DFT (r2SCAN) run on Ba₂Pd₆GaAs [R-3m] finished: density of states within about 0.2 eV of the Fermi energy = 0.291 states/eV per atom, G_VRH = 21.92 GPa, Young's modulus (Voigt–Reuss–Hill average) = 60.69 GPa, elastic stiffness coefficient c11 = 133.3 GPa, elastic stiffness coefficient c12 = 67.98 GPa, elastic stiffness coefficient c13 = 69.18 GPa
DFT (r2SCAN) run on Ba₂Ag₂Zn₄GaPb [C2] finished: density of states within about 0.2 eV of the Fermi energy = 0.437 states/eV per atom
N12 run on PdPt2NiGe2 [P3m1], at 1.5 GPa finished: density of states within about 0.2 eV of the Fermi energy = 0.423 states/eV per atom
hybrid DFT (HSE06) run on AgCu₃In₃ [I4mm] (remark: doubtful: it relaxed to a cell whose proportions differ from the given one's by over 8%) finished: density of states within about 0.2 eV of the Fermi energy = 0.330 states/eV per atom
DFT (LDA) run on TiNbZn₄ [F-43m], (001) biaxial strain, ε = -3% finished: density of states within about 0.2 eV of the Fermi energy = 1.074 states/eV per atom
r2SCAN-L run on Mg₃Y₃PtAgAl [P-6] (remark: doubtful) finished: density of states within about 0.2 eV of the Fermi energy = 0.774 states/eV per atom
DFT (PBEsol) run on KSmSe₂ [R-3m], under uniaxial strain of +1% in the [11-20] direction finished: density of states within about 0.2 eV of the Fermi energy = 2.274 states/eV per atom, ⟨v_F⟩ = 0.511 10⁵ m/s, spin polarisation of the electronic states near the Fermi level = 99.98 %, largest atomic spin magnetic moment = 5.207 μB, strain energy E_s = 0.294 meV per atom, uniaxial normal stress (compression negative) = 0.403 GPa
MVS run on Cu₃CaTe₄ [P-43m] finished: density of states within about 0.2 eV of the Fermi energy = 0.810 states/eV per atom
hybrid DFT (HSE06) run on ScP [P-6m2], under uniaxial strain of -1.5% in the [11-20] direction finished: density of states within about 0.2 eV of the Fermi energy = 0.052 states/eV per atom
hybrid DFT (HSE06) run on Nb₂V₃Mo [R-3m], (0001) biaxial strain, ε = -2% (remark: doubtful: the average over energy may be far from the value at the Fermi level itself, and can even change the other way) finished: density of states within about 0.2 eV of the Fermi energy = 0.372 states/eV per atom
DFT (r2SCAN) run on HgO [Pm-3m], same cell size and shape as CdO finished: density of states within about 0.2 eV of the Fermi energy = 0.422 states/eV per atom, ⟨v_F⟩ = 1.957 10⁵ m/s
DFT (PBEsol) run on CaAgBi [P-6m2] finished: density of states within about 0.2 eV of the Fermi energy = 0.309 states/eV per atom
DFT (r2SCAN) run on β1-Cu3Al [Fm-3m], -0.75% biaxial strain in the (110) plane finished: density of states within about 0.2 eV of the Fermi energy = 0.252 states/eV per atom, ⟨v_F⟩ = 12.31 10⁵ m/s, strain energy E_s = 1.501 meV per atom, mean in-plane stress (negative in compression) = -2.389 GPa
DFT (PBEsol) run on HfRh₄In₂Si [P4/mmm], (001) biaxial strain, ε = +2% finished: density of states within about 0.2 eV of the Fermi energy = 0.619 states/eV per atom, mean in-plane stress (negative in compression) = 3.177 GPa
TASK run on PdNiSn [P-62m] (remark: doubtful) finished: density of states within about 0.2 eV of the Fermi energy = 0.337 states/eV per atom
SOGGA run on Zr₂Mo₂CN₃ [Imm2] finished: density of states within about 0.2 eV of the Fermi energy = 0.449 states/eV per atom
vdW-DF3-opt1 run on Nb5WCo4 [P4/mmm] finished: density of states within about 0.2 eV of the Fermi energy = 1.105 states/eV per atom
OFR2 run on InHfTi₂N₄ [P2/m], under +6.75% shear between [001] and [010] finished: density of states within about 0.2 eV of the Fermi energy = 0.482 states/eV per atom
rSCAN run on Ti₂ZnGa [P4/mmm], (001) biaxial strain, ε = +1.2% finished: density of states within about 0.2 eV of the Fermi energy = 0.828 states/eV per atom, ⟨v_F⟩ = 2.543 10⁵ m/s, strain energy E_s = 1.296 meV per atom, mean in-plane stress (negative in compression) = 1.087 GPa
hybrid DFT (HSE06) run on Hf₃GaN₂ [Immm] finished: density of states within about 0.2 eV of the Fermi energy = 0.203 states/eV per atom
hybrid DFT (HSE06) run on Pd₂HfGe₂ [I4/mmm], same cell size and shape as Co₂HfGe₂ finished: density of states within about 0.2 eV of the Fermi energy = 0.342 states/eV per atom
hybrid DFT (HSE06) run on In₃Y₄Fe₂ [P2/m] finished: density of states within about 0.2 eV of the Fermi energy = 0.438 states/eV per atom, spin polarisation of the electronic states near the Fermi level = -9.92 %, largest atomic spin magnetic moment = 2.948 μB
DFT (PBEsol) run on WNb₆ [C2/m] finished: density of states within about 0.2 eV of the Fermi energy = 1.294 states/eV per atom
DFT (PBEsol) run on Ag₂O [R-3m], +3.6% biaxial (0001) strain at constant perpendicular cell length finished: density of states within about 0.2 eV of the Fermi energy = 0.718 states/eV per atom, strain energy E_s = 21.46 meV per atom, mean in-plane stress (negative in compression) = 6.661 GPa